Within scalar-relativistic ωB97M-V, the Ar + W system (two neutral atoms in free space) (lowest electronic state found, relative to the separate atoms) (remark: not checked against measurements; lacks spin-orbit coupling, which matters here) is found to have a potential energy of interaction with the atoms 1.6 Å apart of 12.61 eV, a potential energy of interaction with the atoms 1.8 Å apart of 5.551 eV, a potential energy of interaction with the atoms 2 Å apart of 2.476 eV, a potential energy of interaction with the atoms 2.2 Å apart of 1.208 eV, a potential energy of interaction with the atoms 2.4 Å apart of 0.704 eV and a potential energy of interaction with the atoms 2.6 Å apart of 0.453 eV.
the Ge + In system (two neutral atoms in free space) (lowest electronic state found, relative to the separate atoms) was studied in scalar-relativistic ωB97M-V (remark: not checked against measurements; the basis may hold a barely bound electron too tightly), where its potential energy of interaction with the atoms 0.45 Å apart equals 3227.9 eV.
the Be + Se system (two neutral atoms in free space) (lowest electronic state found, relative to the separate atoms) was studied in scalar-relativistic PBE0 (remark: not checked against measurements), where its potential energy of interaction with the atoms 0.8 Å apart equals 68.09 eV, its potential energy of interaction with the atoms 0.9 Å apart equals 44.58 eV, its potential energy of interaction with the atoms 1 Å apart equals 29.20 eV, its potential energy of interaction with the atoms 1.1 Å apart equals 18.40 eV, its potential energy of interaction with the atoms 1.2 Å apart equals 10.71 eV and its potential energy of interaction with the atoms 1.3 Å apart equals 5.362 eV.
an isolated pair of neutral Nb and Os atoms (lowest electronic state found, relative to the separate atoms) was studied in scalar-relativistic CCSD(T) (remark: not checked against measurements), where its potential energy of interaction with the atoms 0.4 Å apart equals 7174.8 eV, its potential energy of interaction with the atoms 0.45 Å apart equals 5017.5 eV, its potential energy of interaction with the atoms 0.5 Å apart equals 3536.7 eV, its potential energy of interaction with the atoms 0.6 Å apart equals 1883.0 eV, its potential energy of interaction with the atoms 0.7 Å apart equals 1079.7 eV and its potential energy of interaction with the atoms 0.8 Å apart equals 635.6 eV.
Within scalar-relativistic MP2, the Al + As system (two neutral atoms in free space) (lowest electronic state found, relative to the separate atoms) (remark: not checked against measurements) is found to have a potential energy of interaction with the atoms 0.2 Å apart of 8196.2 eV, a potential energy of interaction with the atoms 0.25 Å apart of 5140.8 eV, a potential energy of interaction with the atoms 0.3 Å apart of 3360.5 eV, a potential energy of interaction with the atoms 0.35 Å apart of 2272.0 eV, a potential energy of interaction with the atoms 0.4 Å apart of 1591.1 eV and a potential energy of interaction with the atoms 0.45 Å apart of 1154.1 eV.
Within scalar-relativistic LDA, an isolated pair of neutral S and I atoms (lowest electronic state found, relative to the separate atoms) (remark: not checked against measurements) is found to have a potential energy of interaction with the atoms 1.2 Å apart of 68.71 eV, a potential energy of interaction with the atoms 1.3 Å apart of 45.05 eV, a potential energy of interaction with the atoms 1.4 Å apart of 28.47 eV, a potential energy of interaction with the atoms 1.5 Å apart of 17.07 eV, a potential energy of interaction with the atoms 1.6 Å apart of 9.372 eV and a potential energy of interaction with the atoms 1.8 Å apart of 0.957 eV.
Within scalar-relativistic PBE0, an isolated pair of neutral Na and Ga atoms (lowest electronic state found, relative to the separate atoms) (remark: not checked against measurements) is found to have a potential energy of interaction with the atoms 0.15 Å apart of 11351.4 eV, a potential energy of interaction with the atoms 0.2 Å apart of 6525.6 eV, a potential energy of interaction with the atoms 0.25 Å apart of 4169.0 eV, a potential energy of interaction with the atoms 0.3 Å apart of 2731.8 eV, a potential energy of interaction with the atoms 0.35 Å apart of 1846.8 eV and a potential energy of interaction with the atoms 0.4 Å apart of 1289.8 eV.
Within scalar-relativistic MP2, the Na + Co system (two neutral atoms in free space) (lowest electronic state found, relative to the separate atoms) (remark: not checked against measurements) is found to have a potential energy of interaction with the atoms 0.15 Å apart of 10116.9 eV, a potential energy of interaction with the atoms 0.2 Å apart of 5752.6 eV, a potential energy of interaction with the atoms 0.25 Å apart of 3625.6 eV, a potential energy of interaction with the atoms 0.35 Å apart of 1649.1 eV, a potential energy of interaction with the atoms 0.4 Å apart of 1132.4 eV and a potential energy of interaction with the atoms 0.45 Å apart of 799.5 eV.
Within scalar-relativistic Hartree-Fock, the Be + Rb system (two neutral atoms in free space) (lowest electronic state found, relative to the separate atoms) (remark: not checked against measurements) is found to have a potential energy of interaction with the atoms 0.35 Å apart of 939.1 eV, a potential energy of interaction with the atoms 0.4 Å apart of 679.7 eV, a potential energy of interaction with the atoms 0.45 Å apart of 498.5 eV, a potential energy of interaction with the atoms 0.5 Å apart of 372.8 eV, a potential energy of interaction with the atoms 0.6 Å apart of 222.4 eV and a potential energy of interaction with the atoms 0.7 Å apart of 143.2 eV.
the Zn + Xe system (two neutral atoms in free space) (lowest electronic state found, relative to the separate atoms) was studied in scalar-relativistic CCSD(T) (remark: not checked against measurements), where its potential energy of interaction with the atoms 1 Å apart equals 179.6 eV, its potential energy of interaction with the atoms 1.1 Å apart equals 115.3 eV, its potential energy of interaction with the atoms 1.2 Å apart equals 76.32 eV, its potential energy of interaction with the atoms 1.3 Å apart equals 51.74 eV, its potential energy of interaction with the atoms 1.4 Å apart equals 35.70 eV and its potential energy of interaction with the atoms 1.5 Å apart equals 24.95 eV.
an isolated pair of neutral Ti and W atoms (lowest electronic state found, relative to the separate atoms) was studied in scalar-relativistic ωB97M-V (remark: not checked against measurements; lacks spin-orbit coupling, which matters here), where its potential energy of interaction with the atoms 1 Å apart equals 125.9 eV, its potential energy of interaction with the atoms 1.1 Å apart equals 74.86 eV, its potential energy of interaction with the atoms 1.2 Å apart equals 43.87 eV, its potential energy of interaction with the atoms 1.3 Å apart equals 24.80 eV, its potential energy of interaction with the atoms 1.4 Å apart equals 13.27 eV and its potential energy of interaction with the atoms 1.5 Å apart equals 6.486 eV.
Within scalar-relativistic Hartree-Fock, the W + Os system (two neutral atoms in free space) (lowest electronic state found, relative to the separate atoms) (remark: not checked against measurements; lacks spin-orbit coupling, which matters here) is found to have a potential energy of interaction with the atoms 1.1 Å apart of 168.9 eV, a potential energy of interaction with the atoms 1.2 Å apart of 102.8 eV, a potential energy of interaction with the atoms 1.3 Å apart of 62.99 eV, a potential energy of interaction with the atoms 1.4 Å apart of 38.17 eV, a potential energy of interaction with the atoms 1.5 Å apart of 23.19 eV and a potential energy of interaction with the atoms 1.6 Å apart of 14.32 eV.
the As + Ru system (two neutral atoms in free space) (lowest electronic state found, relative to the separate atoms) was studied in scalar-relativistic ωB97M-V (remark: not checked against measurements), where its potential energy of interaction with the atoms 0.3 Å apart equals 9078.4 eV, its potential energy of interaction with the atoms 0.35 Å apart equals 6057.9 eV, its potential energy of interaction with the atoms 0.4 Å apart equals 4219.7 eV, its potential energy of interaction with the atoms 0.45 Å apart equals 3058.6 eV, its potential energy of interaction with the atoms 0.5 Å apart equals 2195.6 eV and its potential energy of interaction with the atoms 0.6 Å apart equals 1160.9 eV.
Within scalar-relativistic PBE0, the Ne + Rb system (two neutral atoms in free space) (lowest electronic state found, relative to the separate atoms) (remark: not checked against measurements) is found to have a potential energy of interaction with the atoms 1.1 Å apart of 46.30 eV, a potential energy of interaction with the atoms 1.2 Å apart of 32.70 eV, a potential energy of interaction with the atoms 1.3 Å apart of 23.26 eV, a potential energy of interaction with the atoms 1.4 Å apart of 16.44 eV, a potential energy of interaction with the atoms 1.5 Å apart of 11.51 eV and a potential energy of interaction with the atoms 1.6 Å apart of 7.978 eV.
Within scalar-relativistic ωB97M-V, the F + Sb system (two neutral atoms in free space) (lowest electronic state found, relative to the separate atoms) (remark: not checked against measurements) is found to have a potential energy of interaction with the atoms 1.1 Å apart of 43.59 eV, a potential energy of interaction with the atoms 1.2 Å apart of 24.00 eV, a potential energy of interaction with the atoms 1.3 Å apart of 11.98 eV, a potential energy of interaction with the atoms 1.4 Å apart of 4.725 eV, a potential energy of interaction with the atoms 1.5 Å apart of 0.430 eV and a potential energy of interaction with the atoms 1.6 Å apart of -2.035 eV.
Within scalar-relativistic r²SCAN, the O + Ar system (two neutral atoms in free space) (lowest electronic state found, relative to the separate atoms) (remark: not checked against measurements) is found to have a potential energy of interaction with the atoms 1.4 Å apart of 3.022 eV, a potential energy of interaction with the atoms 1.5 Å apart of 2.193 eV, a potential energy of interaction with the atoms 1.6 Å apart of 1.812 eV, a potential energy of interaction with the atoms 1.8 Å apart of 1.710 eV, a potential energy of interaction with the atoms 2 Å apart of 0.821 eV and a potential energy of interaction with the atoms 2.2 Å apart of 0.344 eV.